DFT results

NaSeO$_4$ (P$\bar{1}$) by HSE -> E$_f$ -0.92 eV/atom
AlB$_2$P$_2$Sb (P3m1) by WC+SOC (remark: doubtful: the gap is so narrow that the bands may be inverted) -> reciprocal of the direction-averaged inverse hole effective mass 0.280 m_e
WHfAg$_2$O$_6$ (R3) by CHGNet 0.3.0+D3(BJ) (machine-learned potential) -> atomic volume 13.7 Å³ per atom
K2BaMnV2O8 (P-3m1), +2% biaxial strain in the (11-20) plane, other dimensions held by GGA-PBEsol (remark: doubtful) -> reciprocal of the direction-averaged inverse hole effective mass 7.090 m_e
SrCaSc4O8 (No. 38), in the SrCaY4O8 lattice by mBJ -> calculated E$_g$ 4.20 eV
NbBi$_2$KS$_6$ (C2/m) by SevenNet-0 (machine-learned potential) -> lowest zone-center optical phonon frequency (negative if imaginary) 21.05 1/cm
PtBa$_4$P (P2/m) by SG4 -> DOS near E$_F$ (about ±0.2 eV) 0.674 states/eV per atom
SnFe$_7$ (I4/mmm) by GGA-PBEsol -> net magnetic moment μ 1.97 μB/atom
Cd$_3$BeZn$_2$Se$_6$ (P3m1) by GGA-PBEsol -> atomic volume 24.3 Å³ per atom
SnAu$_3$Ag (C2/c) by GGA-PBEsol -> atomic volume 18.1 Å³ per atom
ZnAg$_2$SiS$_2$Se$_2$ (C2) by SCAN0 -> calculated smallest direct gap 2.866 eV
BaIrO2 (Cmcm), +1% biaxial strain in the (010) plane by r²SCAN -> maximum distance from O to its first-shell neighbors 2.032 Å, lattice strain Δd/d$_0$ of the (010) planes -0.661 %